{"formula": "aqueous-phase Ge–O hydrolysis of Ge(OH)3-OSiH3, a cluster mimicking the oxide on SiGe, with H3O⁺ as the acid", "case": "explicit solvation by 4 further H2O, 1 mol dm⁻³ etchant, by an associative mechanism", "xc": "ωB97M-V/SMD//B3LYP-D4", "remark": "this method missed its lab check; probably too high, as the hydronium must stay beside the bond", "Gibbs energy barrier at 25 °C (largest rise from the reactants or any minimum reached first) [kJ/mol]": 52.9, "log10 of the Eyring rate per bond in s⁻¹ (25 °C, 1 mol/L of etchant)": 3.5, "log10 of the second-order Eyring rate constant per bond in L mol⁻¹ s⁻¹ (25 °C, dilute limit)": 3.5}
{"formula": "breaking of the Si-N bond by F⁻(aq) in silicon nitride modeled as the cluster SiF3-NHSiH3", "case": "explicit solvation by 2 further H2O, 1 mol dm⁻³ etchant, by an associative mechanism", "xc": "r²SCAN-D4/SMD//B3LYP-D4", "remark": "this method missed its lab check; ωB97M-V's Si-N barriers are far below those from measured etch rates", "Gibbs energy barrier at 25 °C (largest rise from the reactants or any minimum reached first) [kJ/mol]": 37.4, "log10 of the Eyring rate per bond in s⁻¹ (25 °C, 1 mol/L of etchant)": 6.2}